At the PET-MAD-S 1.6 (machine-learned potential) level, orthorhombic Sc3Au3Zn2Sn (Amm2) (remark: doubtful: the cell and its end members may not have kept one structure) shows a mixing energy relative to ScAuSn and ScAuZn in the P-62m structure of -22.70 meV/atom.